Compound; Case; Method; Remark; Standard deviation of the initial-state W 4f core-level shift across atoms [eV]
orthorhombic Hf0.5Zr0.5O2 sandwiched between W(001) electrodes; mean line of the regular W atoms inside the electrode in a stack; PBEsol on r2SCAN geometries; one small model of the interface; 0.03